Simulation summary

crystal & symmetry & theory & remark & maximum zone-center phonon frequency (no LO-TO splitting) [cm⁻¹] \\
\hline
Y3SeP2 & Immm & DFT (PBEsol) & without LO-TO splitting & 304 \\
ordered CdTe0.75Se0.25 & Amm2 & DFT (r2SCAN) & without LO-TO splitting & 171 \\